Computed values

When the reaction O-H* + O-AlBr2* → (O)2AlBr* + HBr (later ligand exchange; following O-H* + AlBr3 → O-AlBr2* + HBr; the grafted Al is bonded to one O and one OH of the surface) on non-crystalline SiO2 with 4.1 surface OH per nm² (1.45 nm² cell) is calculated with rev-vdW-DF2//r²SCAN+rVV10 (remark: r2SCAN+rVV10 missed its lab check on barriers; one patch of a glass that a learned potential made; other bonds change too), the reverse barrier from the adsorbed products is 0.34 eV and the E_a,overall incl. desorption (largest energy increase from any state to a later one) is 1.66 eV.